Relaxed structures from a DFT study of these cases:
- a Si vacancy with added H near the interface of nitrided SiO2 on 4H-SiC(11-20)
- a Si vacancy near the interface of nitrided SiO2 on 4H-SiC(11-20)

They can include metastable forms and reference structures, such as a clean host or a free molecule. Learned potentials proposed many of the starting structures, and made any amorphous part.

A periodic cell (C68H5N12O60Si106, charge +2, net moment 1 μB), relaxed in r2SCAN:
251
Lattice="10.6618 0 0 0 10.0772 0 0.2082 1.0451 27.3764" pbc="T T T"
Si 2.636 0.172 0.592
C 2.727 2.131 0.561
Si 0.952 2.881 0.63
Si 8.018 0.4 0.722
Si 9.953 5.387 0.676
Si 6.196 7.818 0.704
C 6.304 9.69 0.702
Si 6.272 2.854 0.778
Si 4.59 5.287 0.772
Si 0.935 7.843 0.764
N 7.857 2.15 0.91
N 0.877 4.643 0.852
N 6.214 4.606 0.898
N 4.624 7.038 0.909
N 10.011 7.137 0.899
N 1.007 9.606 0.852
C 0.045 2.128 2.134
C 8.937 4.668 2.124
C 3.619 9.66 2.13
Si 0.076 0.24 2.165
Si 5.376 0.265 2.196
C 5.35 2.147 2.247
Si 3.585 2.745 2.197
Si 8.916 2.778 2.17
C 3.585 4.642 2.22
Si 1.822 5.274 2.196
Si 7.168 5.286 2.191
C 1.875 7.154 2.219
C 7.205 7.173 2.151
Si 3.645 7.754 2.203
Si 8.98 7.8 2.174
C 8.963 9.701 2.159
Si 2.72 0.219 3.705
Si 8.07 0.248 3.728
C 2.697 2.118 3.731
Si 0.922 2.752 3.716
C 0.937 4.644 3.749
Si 9.824 5.283 3.718
C 9.832 7.183 3.749
Si 0.958 7.794 3.746
Si 6.299 7.799 3.724
C 0.94 9.686 3.743
C 6.287 9.691 3.733
C 8.066 2.15 3.752
Si 6.274 2.767 3.758
C 6.287 4.66 3.76
Si 4.497 5.274 3.755
C 4.518 7.175 3.769
Si 0.061 0.239 5.275
Si 5.393 0.24 5.267
C 0.053 2.132 5.28
C 5.383 2.134 5.295
Si 3.603 2.751 5.27
Si 8.942 2.76 5.282
C 3.607 4.641 5.295
C 8.942 4.649 5.275
Si 1.83 5.272 5.276
Si 7.168 5.282 5.281
C 1.844 7.17 5.289
C 7.177 7.176 5.277
Si 3.62 7.797 5.284
Si 8.952 7.799 5.276
C 3.614 9.686 5.271
C 8.945 9.687 5.282
C 2.72 2.134 6.831
C 8.05 2.134 6.833
Si 0.943 2.756 6.811
Si 6.274 2.758 6.818
C 0.947 4.644 6.827
C 6.278 4.647 6.83
Si 4.502 5.277 6.818
Si 9.836 5.277 6.806
C 4.508 7.174 6.836
C 9.841 7.171 6.821
Si 0.955 7.795 6.811
Si 6.282 7.799 6.801
C 0.947 9.684 6.833
C 6.275 9.686 6.823
Si 2.721 10.318 6.808
Si 8.053 10.318 6.811
Si 1.838 5.274 8.348
Si 7.173 5.279 8.345
C 7.172 7.175 8.345
Si 8.952 7.791 8.338
Si 5.386 10.314 8.349
C 5.384 2.133 8.371
C 10.715 2.13 8.365
Si 3.608 2.763 8.361
Si 8.938 2.751 8.359
C 8.945 4.639 8.36
C 3.617 4.651 8.373
C 1.852 7.17 8.358
Si 3.624 7.803 8.357
C 3.605 9.692 8.376
C 8.937 9.68 8.366
Si 10.711 10.315 8.359
C 8.04 2.12 9.915
C 2.713 2.154 9.932
Si 0.926 2.748 9.901
Si 6.274 2.767 9.886
C 0.953 4.636 9.901
C 6.285 4.659 9.905
Si 4.513 5.285 9.891
Si 9.838 5.258 9.885
C 4.536 7.183 9.935
C 9.849 7.155 9.881
Si 0.953 7.792 9.867
Si 6.32 7.775 9.887
C 0.929 9.681 9.928
C 6.274 9.666 9.918
Si 2.695 10.338 9.895
Si 8.046 10.307 9.894
N 7.282 7.093 11.25
C 5.387 2.164 11.445
C 8.933 4.614 11.445
Si 1.85 5.262 11.414
Si 7.19 5.312 11.402
C 1.848 7.171 11.413
Si 8.943 7.75 11.388
Si 3.594 7.855 11.396
Si 5.339 10.344 11.383
C 10.693 2.105 11.451
Si 8.906 2.711 11.463
Si 3.596 2.787 11.468
C 3.657 4.699 11.466
C 8.894 9.635 11.452
C 3.571 9.726 11.465
Si 10.687 10.284 11.472
Si 9.867 5.229 12.942
C 9.854 7.112 12.924
Si 0.958 7.779 12.938
Si 0.872 2.687 13.02
Si 6.278 2.803 12.986
C 0.955 4.6 12.962
C 6.347 4.751 13.026
Si 4.573 5.356 12.993
C 4.643 7.358 13.034
C 6.166 9.547 12.971
Si 8.038 10.184 13.036
Si 2.667 10.355 13.016
C 7.99 2.053 13.059
C 2.666 2.162 13.069
C 5.83 8.167 13.076
C 0.925 9.653 13.085
N 2.023 7.097 14.202
N 10.554 1.941 14.328
N 5.229 2.176 14.263
N 3.553 4.706 14.318
Si 1.893 5.35 14.367
Si 8.911 7.654 14.45
N 8.966 9.456 14.361
Si 5.293 10.507 14.409
Si 3.653 2.925 14.473
Si 7.402 5.497 14.465
Si 3.51 7.9 14.453
Si 8.983 2.71 14.552
C 9.07 4.606 14.557
C 3.604 9.726 14.562
Si 10.558 10.262 14.579
H 3.058 10.105 15.434
O 6.377 10.14 15.535
O 1.01 5.122 15.727
O 9.771 7.058 15.738
H 8.4 2.236 15.827
O 6.507 5.166 15.792
Si 10.062 5.441 15.935
O 3.178 2.614 16.01
H 3.928 6.192 15.969
O 4.097 7.181 15.951
O 0.434 9.866 16.084
O 4.228 4.776 17.091
Si 6.408 10.04 17.129
Si 5.843 5.099 17.243
Si 3.367 3.41 17.43
O 9.606 5.014 17.417
O 5.083 9.148 17.476
Si 4.66 7.623 17.574
O 7.733 9.308 17.597
O 6.383 1.425 17.739
Si 0.536 9.994 17.721
O 5.874 6.613 17.826
O 0.466 1.484 18.077
O 1.94 3.648 18.104
O 6.506 4.001 18.184
O 1.954 9.421 18.261
O 4.275 2.621 18.51
O 3.414 7.343 18.514
O 10.064 9.189 18.557
Si 5.881 2.595 18.712
Si 0.992 2.682 19.021
Si 9.911 5.025 19.015
Si 8.515 9.285 19.023
O 0.456 6.067 19.33
Si 2.721 8.545 19.393
O 10.364 3.54 19.466
O 7.884 8.018 19.79
O 8.629 5.5 19.887
O 8.258 10.608 19.919
O 3.969 9.329 20.043
O 6.354 2.364 20.207
O 1.866 2.14 20.254
O 1.771 7.946 20.54
Si 0.657 6.8 20.774
Si 8.429 6.861 20.779
Si 7.228 1.224 20.975
O 9.89 7.416 21.232
O 6.156 10.168 21.433
Si 4.576 9.788 21.486
O 3.758 1.044 21.839
Si 2.361 1.837 21.758
O 1.04 5.719 21.91
O 7.449 6.614 22.019
O 8.081 1.969 22.121
O 1.181 0.971 22.457
O 4.32 8.575 22.513
O 2.647 3.177 22.618
O 9.695 4.122 22.646
O 7.01 4.214 22.935
Si 8.341 3.285 23.052
Si 0.189 5.159 23.183
Si 6.836 5.789 23.297
O 5.301 6.302 23.551
Si 4.945 7.88 23.838
O 10.182 6.376 23.974
O 6.398 8.535 24.041
Si 1.022 10.841 24.06
Si 2.324 3.394 24.195
O 1.219 4.553 24.256
O 10.133 10.72 24.422
O 1.913 9.587 24.511
O 8.597 2.793 24.577
O 7.694 5.985 24.663
O 1.649 2.059 24.806
O 8.886 8.266 25.049
O 7.559 10.531 25.009
O 3.616 3.736 25.083
Si 9.098 6.667 25.118
O 4.01 8.227 25.122
Si 8.9 1.331 25.193
Si 7.43 8.941 25.192
Si 2.851 9.174 25.761
Si 4.051 3.991 26.615
O 9.535 6.123 26.579
O 6.896 8.401 26.613
O 3.394 10.491 26.61
O 9.177 1.308 26.78
O 5.602 3.471 26.83
H 0.41 3.612 26.778
O 4.116 5.62 26.842
O 1.889 8.37 26.788
H 5.972 11.085 27.189

A periodic cell (C68H5N12O60Si106, charge +1, net moment 2 μB), relaxed in r2SCAN:
251
Lattice="10.6618 0 0 0 10.0772 0 0.2082 1.0451 27.3764" pbc="T T T"
Si 2.637 0.17 0.591
C 2.727 2.129 0.559
Si 0.952 2.878 0.629
Si 8.019 0.398 0.719
Si 9.954 5.384 0.672
Si 6.197 7.814 0.703
C 6.305 9.687 0.7
Si 6.27 2.851 0.775
Si 4.59 5.284 0.77
Si 0.94 7.84 0.762
N 1.009 9.603 0.85
N 7.855 2.148 0.908
N 0.878 4.64 0.85
N 6.214 4.603 0.895
N 4.626 7.035 0.908
N 10.014 7.134 0.896
C 0.045 2.125 2.131
C 8.938 4.665 2.12
C 7.207 7.169 2.148
C 3.621 9.656 2.127
Si 0.077 0.236 2.164
Si 5.378 0.261 2.194
C 5.35 2.143 2.243
Si 3.585 2.741 2.195
Si 8.915 2.775 2.169
C 3.586 4.639 2.217
Si 1.823 5.27 2.196
Si 7.169 5.282 2.189
C 1.877 7.151 2.217
Si 3.647 7.751 2.203
Si 8.983 7.797 2.171
C 8.965 9.697 2.155
Si 2.722 0.215 3.705
Si 8.072 0.244 3.727
C 2.698 2.115 3.727
C 8.067 2.146 3.749
Si 0.922 2.748 3.716
C 0.939 4.641 3.747
Si 9.826 5.279 3.716
C 9.834 7.179 3.745
Si 0.961 7.79 3.746
Si 6.302 7.795 3.723
C 0.941 9.683 3.74
C 6.289 9.687 3.728
Si 6.275 2.763 3.756
C 6.289 4.657 3.756
Si 4.498 5.271 3.755
C 4.521 7.172 3.766
Si 0.063 0.235 5.276
Si 5.395 0.235 5.265
C 0.054 2.129 5.276
C 5.384 2.129 5.289
Si 3.603 2.747 5.27
Si 8.943 2.755 5.281
C 3.61 4.637 5.291
C 8.945 4.645 5.271
Si 1.832 5.268 5.277
Si 7.17 5.276 5.279
C 1.847 7.166 5.287
C 7.181 7.171 5.272
Si 3.623 7.793 5.284
Si 8.956 7.795 5.274
C 3.616 9.682 5.267
C 8.947 9.683 5.277
C 2.721 2.13 6.825
C 8.051 2.129 6.828
Si 0.944 2.751 6.812
Si 6.274 2.751 6.817
C 0.951 4.64 6.825
C 6.28 4.642 6.823
Si 4.503 5.272 6.82
Si 9.84 5.271 6.805
C 4.511 7.17 6.833
C 9.846 7.166 6.815
Si 0.961 7.792 6.814
Si 6.284 7.795 6.795
C 0.949 9.68 6.829
C 6.277 9.681 6.816
Si 2.723 10.314 6.81
Si 8.056 10.313 6.81
Si 7.178 5.267 8.34
C 7.182 7.165 8.338
Si 8.96 7.791 8.334
Si 5.384 10.31 8.347
C 5.384 2.127 8.363
C 10.717 2.126 8.361
Si 8.94 2.743 8.361
Si 3.607 2.757 8.365
C 3.621 4.647 8.368
C 8.949 4.634 8.354
Si 1.842 5.269 8.355
C 1.855 7.166 8.356
Si 3.626 7.8 8.362
C 3.605 9.688 8.369
C 8.941 9.676 8.359
Si 10.717 10.311 8.364
Si 6.289 7.796 9.829
C 2.714 2.149 9.923
C 8.041 2.114 9.909
Si 0.931 2.743 9.905
Si 6.269 2.753 9.888
C 0.957 4.632 9.901
C 6.289 4.651 9.889
Si 9.846 5.247 9.883
Si 4.509 5.281 9.899
C 9.854 7.148 9.867
C 4.537 7.181 9.931
Si 0.968 7.79 9.878
C 0.931 9.678 9.925
C 6.275 9.665 9.905
Si 2.705 10.33 9.907
Si 8.049 10.301 9.894
N 7.305 7.08 11.24
C 10.696 2.105 11.448
C 5.382 2.171 11.436
C 8.945 4.605 11.437
Si 7.196 5.228 11.398
Si 1.852 5.266 11.43
C 1.846 7.173 11.415
Si 3.612 7.841 11.444
Si 9.024 7.771 11.387
C 8.894 9.638 11.449
Si 5.355 10.342 11.41
Si 8.911 2.699 11.466
Si 3.593 2.792 11.47
C 3.655 4.699 11.459
C 3.577 9.723 11.456
Si 10.695 10.284 11.483
H 6.783 7.46 12.117
C 9.858 7.116 12.925
C 7.988 2.067 13.048
C 2.664 2.166 13.05
Si 0.88 2.697 13.024
Si 6.261 2.805 12.994
C 0.957 4.61 12.976
C 6.337 4.765 13.01
Si 9.873 5.23 12.952
Si 4.546 5.388 13.013
Si 0.982 7.778 12.968
C 6.148 9.631 12.981
Si 7.999 10.201 13.04
Si 2.674 10.358 13.019
C 4.578 7.353 13.056
C 5.803 8.192 13.14
C 0.921 9.656 13.08
N 2.006 7.111 14.233
N 10.549 1.945 14.319
N 5.228 2.205 14.276
N 3.539 4.685 14.294
N 8.951 9.464 14.349
Si 1.913 5.374 14.406
Si 5.289 10.516 14.425
Si 8.98 2.715 14.547
Si 3.645 2.93 14.472
Si 7.383 5.493 14.473
Si 8.893 7.663 14.451
Si 3.539 7.89 14.548
C 3.588 9.752 14.533
C 9.06 4.611 14.552
Si 10.549 10.264 14.573
H 3.051 10.132 15.411
O 6.329 10.135 15.585
O 0.992 5.108 15.737
O 9.751 7.057 15.735
H 8.391 2.236 15.815
O 6.488 5.136 15.773
Si 10.053 5.441 15.934
O 4.153 7.368 15.948
O 3.138 2.589 15.991
O 0.403 9.866 16.083
O 4.186 4.728 17.096
Si 5.763 5.122 17.21
Si 6.399 10.04 17.175
Si 3.359 3.375 17.418
O 9.59 5.008 17.415
Si 4.626 7.642 17.477
O 5.123 9.171 17.642
O 7.767 9.331 17.584
Si 0.524 9.981 17.72
O 6.451 1.447 17.753
O 5.84 6.621 17.795
O 0.419 1.467 18.088
O 1.93 3.607 18.105
O 6.46 4.033 18.167
O 1.948 9.435 18.252
O 4.268 2.555 18.484
O 3.426 7.36 18.51
O 10.073 9.165 18.577
Si 5.878 2.614 18.685
Si 0.974 2.662 19.016
Si 9.898 5.012 19.009
Si 8.517 9.284 19.015
O 0.445 6.051 19.325
Si 2.726 8.542 19.367
O 10.353 3.531 19.471
O 7.883 8.02 19.79
O 8.622 5.489 19.893
O 8.26 10.6 19.929
O 3.911 9.376 20.072
O 6.355 2.388 20.193
O 1.845 2.121 20.259
O 1.763 7.943 20.518
Si 0.657 6.799 20.755
Si 8.426 6.859 20.766
Si 7.215 1.238 20.952
O 9.889 7.402 21.232
O 6.139 10.191 21.43
Si 4.559 9.81 21.485
Si 2.349 1.837 21.756
O 3.753 1.065 21.891
O 1.043 5.725 21.907
O 7.453 6.618 22.02
O 8.07 1.975 22.114
O 1.17 0.971 22.464
O 4.321 8.592 22.519
O 2.614 3.188 22.614
O 9.689 4.129 22.648
O 7.005 4.218 22.943
Si 8.336 3.286 23.04
Si 0.187 5.167 23.171
Si 6.837 5.796 23.29
O 5.303 6.31 23.552
Si 4.948 7.889 23.829
O 10.183 6.383 23.972
O 6.403 8.538 24.042
Si 1.019 10.842 24.062
Si 2.307 3.399 24.191
O 1.205 4.56 24.262
O 10.132 10.713 24.431
O 1.911 9.59 24.518
O 8.595 2.791 24.569
O 7.692 5.993 24.663
O 1.641 2.062 24.812
O 7.557 10.531 25.022
O 3.603 3.738 25.081
Si 9.098 6.668 25.112
O 4.016 8.231 25.123
O 8.89 8.268 25.059
Si 8.898 1.334 25.19
Si 7.432 8.94 25.192
Si 2.856 9.174 25.759
Si 4.047 3.99 26.608
O 9.535 6.122 26.576
O 6.897 8.396 26.614
O 3.398 10.491 26.611
O 9.179 1.316 26.779
O 5.599 3.47 26.826
H 0.41 3.61 26.776
O 4.115 5.618 26.841
O 1.898 8.367 26.79
H 5.975 11.08 27.185

A periodic cell (C68H5N12O60Si106, charge +1, net moment 2 μB), relaxed in r2SCAN:
251
Lattice="10.6618 0 0 0 10.0772 0 0.2082 1.0451 27.3764" pbc="T T T"
Si 2.633 0.171 0.597
C 2.723 2.13 0.563
Si 0.947 2.879 0.634
Si 8.014 0.399 0.725
Si 9.949 5.385 0.676
Si 6.192 7.816 0.707
C 6.301 9.688 0.703
Si 6.266 2.852 0.779
Si 4.586 5.285 0.775
Si 0.934 7.841 0.768
N 7.852 2.149 0.91
N 0.874 4.642 0.852
N 6.21 4.604 0.896
N 4.621 7.036 0.91
N 10.009 7.135 0.898
N 1.004 9.604 0.853
C 0.041 2.126 2.135
C 8.934 4.666 2.123
C 7.203 7.17 2.149
C 3.617 9.657 2.131
Si 0.074 0.237 2.17
Si 5.374 0.262 2.199
C 5.347 2.144 2.246
Si 3.582 2.743 2.2
Si 8.911 2.775 2.173
C 3.582 4.64 2.22
Si 1.819 5.271 2.199
Si 7.164 5.282 2.193
C 1.873 7.152 2.22
Si 3.643 7.751 2.207
Si 8.978 7.797 2.176
C 8.961 9.698 2.158
Si 2.718 0.216 3.71
Si 8.068 0.245 3.732
C 2.694 2.115 3.73
Si 0.919 2.749 3.72
C 0.935 4.642 3.749
Si 9.822 5.28 3.721
C 9.831 7.181 3.748
Si 6.298 7.795 3.727
C 0.938 9.684 3.743
C 6.285 9.688 3.732
C 8.064 2.147 3.752
Si 6.271 2.764 3.76
C 6.285 4.657 3.758
Si 4.495 5.272 3.759
C 4.517 7.173 3.769
Si 0.957 7.791 3.751
Si 0.06 0.235 5.281
Si 5.392 0.236 5.271
C 0.051 2.129 5.279
C 5.381 2.131 5.293
Si 3.601 2.748 5.274
Si 8.94 2.757 5.286
C 3.606 4.638 5.294
C 8.941 4.646 5.274
Si 1.829 5.269 5.281
Si 7.166 5.278 5.284
C 1.843 7.167 5.289
C 7.177 7.173 5.272
Si 3.621 7.793 5.29
Si 8.952 7.795 5.279
C 3.612 9.682 5.271
C 8.944 9.684 5.282
C 2.719 2.13 6.828
C 8.048 2.13 6.831
Si 0.942 2.752 6.815
Si 6.271 2.753 6.823
C 0.947 4.641 6.828
C 6.277 4.642 6.827
Si 4.502 5.274 6.823
Si 9.835 5.273 6.81
C 4.509 7.171 6.834
C 9.843 7.167 6.818
Si 0.959 7.791 6.819
Si 6.283 7.795 6.802
C 0.946 9.68 6.834
C 6.274 9.682 6.819
Si 2.722 10.313 6.815
Si 8.051 10.313 6.816
Si 7.171 5.278 8.348
C 7.172 7.172 8.334
Si 8.952 7.784 8.341
C 5.383 2.125 8.368
C 10.713 2.126 8.363
Si 8.937 2.748 8.362
Si 3.607 2.758 8.365
C 3.618 4.646 8.37
C 8.944 4.636 8.358
Si 1.841 5.271 8.356
C 1.859 7.167 8.36
Si 3.633 7.797 8.37
C 3.604 9.687 8.373
C 8.939 9.675 8.367
Si 5.386 10.303 8.355
Si 10.713 10.311 8.367
C 2.712 2.147 9.925
C 8.038 2.114 9.911
Si 0.93 2.746 9.901
Si 6.265 2.763 9.89
C 0.954 4.633 9.902
C 6.283 4.651 9.897
Si 4.51 5.284 9.899
Si 9.841 5.257 9.885
C 4.538 7.18 9.936
C 9.866 7.155 9.872
Si 0.965 7.788 9.879
Si 6.321 7.764 9.895
C 0.93 9.678 9.929
C 6.273 9.657 9.911
Si 2.703 10.329 9.906
Si 8.039 10.3 9.894
N 7.328 7.053 11.188
C 10.692 2.104 11.447
C 5.378 2.168 11.438
C 8.937 4.607 11.44
Si 1.853 5.267 11.425
Si 7.192 5.308 11.393
C 1.845 7.174 11.421
Si 8.942 7.731 11.374
Si 3.62 7.831 11.447
Si 5.351 10.337 11.402
Si 8.908 2.714 11.453
Si 3.593 2.793 11.464
C 3.651 4.696 11.46
C 8.899 9.623 11.46
C 3.57 9.719 11.459
Si 10.688 10.283 11.474
Si 9.869 5.216 12.94
C 9.845 7.114 12.922
Si 7.943 10.221 12.949
C 7.981 2.063 13.04
Si 0.89 2.707 13.004
Si 6.25 2.813 12.987
C 0.956 4.612 12.976
C 6.333 4.755 13.011
Si 4.549 5.393 13.006
Si 0.974 7.761 12.968
C 6.138 9.626 12.979
Si 2.681 10.356 13.015
C 2.665 2.163 13.051
C 4.584 7.35 13.059
C 5.812 8.183 13.132
C 0.911 9.646 13.084
N 1.994 7.109 14.244
N 10.564 1.949 14.317
N 5.228 2.207 14.285
N 3.537 4.686 14.296
Si 1.913 5.372 14.405
Si 8.85 7.511 14.427
N 8.899 9.462 14.411
Si 5.288 10.516 14.411
Si 8.981 2.7 14.529
Si 3.644 2.934 14.473
Si 7.363 5.439 14.464
Si 3.542 7.882 14.531
C 3.589 9.749 14.536
C 9.056 4.585 14.554
Si 10.632 10.298 14.57
H 8.37 9.74 15.248
H 3.057 10.13 15.417
O 6.346 10.139 15.585
O 0.99 5.089 15.738
O 9.73 7.02 15.741
H 8.411 2.181 15.795
O 6.491 5.133 15.79
Si 10.052 5.402 15.942
O 4.142 7.366 15.946
O 3.131 2.592 15.995
O 0.373 9.88 16.098
O 4.175 4.736 17.102
Si 5.752 5.127 17.218
Si 6.363 10.054 17.186
Si 3.342 3.384 17.419
O 9.589 4.973 17.423
Si 4.605 7.638 17.471
O 5.099 9.172 17.637
O 7.758 9.361 17.565
Si 0.517 9.994 17.741
O 6.415 1.458 17.757
O 5.827 6.629 17.798
O 0.406 1.478 18.103
O 1.913 3.614 18.107
O 6.441 4.041 18.185
O 1.94 9.445 18.26
O 4.244 2.568 18.497
O 3.408 7.363 18.51
O 10.055 9.17 18.571
Si 5.851 2.625 18.701
Si 0.97 2.672 19.032
Si 9.89 5.009 19.018
Si 8.501 9.292 19.012
O 0.429 6.061 19.321
Si 2.718 8.545 19.374
O 10.351 3.537 19.5
O 7.864 8.02 19.768
O 8.608 5.493 19.888
O 8.239 10.606 19.922
O 3.906 9.374 20.075
O 6.334 2.387 20.204
O 1.848 2.122 20.263
O 1.746 7.952 20.518
Si 0.639 6.808 20.754
Si 8.408 6.865 20.758
Si 7.202 1.241 20.959
O 9.869 7.416 21.219
O 6.133 10.187 21.434
Si 4.552 9.807 21.492
Si 2.348 1.84 21.765
O 3.751 1.064 21.894
O 1.025 5.733 21.902
O 7.436 6.625 22.011
O 8.064 1.978 22.112
O 1.167 0.974 22.467
O 4.312 8.588 22.521
O 2.614 3.191 22.618
O 9.683 4.131 22.648
O 7.001 4.223 22.936
Si 8.329 3.289 23.043
Si 0.178 5.172 23.173
Si 6.83 5.8 23.288
O 5.295 6.31 23.553
Si 4.94 7.889 23.836
O 10.174 6.389 23.97
O 6.395 8.539 24.043
Si 1.012 10.847 24.067
Si 2.304 3.405 24.196
O 1.203 4.568 24.257
O 10.123 10.72 24.429
O 1.905 9.596 24.521
O 8.585 2.794 24.569
O 7.688 5.996 24.657
O 1.631 2.07 24.812
O 7.548 10.534 25.016
O 3.598 3.742 25.085
Si 9.092 6.673 25.115
O 4.007 8.233 25.125
O 8.881 8.273 25.057
Si 8.889 1.336 25.192
Si 7.423 8.944 25.194
Si 2.848 9.178 25.765
Si 4.043 3.991 26.615
O 9.531 6.125 26.576
O 6.889 8.4 26.614
O 3.392 10.495 26.613
O 9.17 1.315 26.779
O 5.595 3.471 26.829
H 0.407 3.612 26.78
O 4.111 5.62 26.843
O 1.89 8.37 26.792
H 5.97 11.082 27.189
